DFT results

dielectric-dependent PBE0 run on a-Ga2O3 in contact with SiGe3 (remark: a learned potential made the glass; this method failed its lab check) finished: computed band gap of the dielectric = 4.686 eV
dielectric-dependent PBE0 run on a-Ho0.9Ga0.1O1.5 in contact with GaN (remark: a learned potential made the glass; 4f levels left out) finished: computed band gap of the dielectric = 5.514 eV
dielectric-dependent PBE0 run on a-Zr0.7Ta0.3O2.15 in contact with 4H-SiC (remark: a learned potential made the glass) finished: computed band gap of the dielectric = 5.616 eV
dielectric-dependent PBE0 run on a-Hf0.8Al0.2O1.9 in contact with single-layer MoSe2 (remark: a learned potential made the glass; this method failed its lab check) finished: computed band gap of the dielectric = 6.390 eV
dielectric-dependent PBE0 run on amorphous P0.9Si0.1O2.45 on Si (remark: a learned potential made the glass; this method failed its lab check) finished: computed band gap of the dielectric = 9.252 eV
dielectric-dependent PBE0 run on a-Al0.8Si0.2O1.6 in contact with SiGe (remark: a learned potential made the glass; this method failed its lab check) finished: computed band gap of the dielectric = 7.533 eV
dielectric-dependent PBE0 run on a-Ta2O5 in contact with InAlAs2 (remark: a learned potential made the glass; this method failed its lab check) finished: computed band gap of the dielectric = 5.679 eV
dielectric-dependent PBE0 run on a-SrO in contact with InAs (remark: a learned potential made the glass; this method failed its lab check) finished: computed band gap of the dielectric = 4.125 eV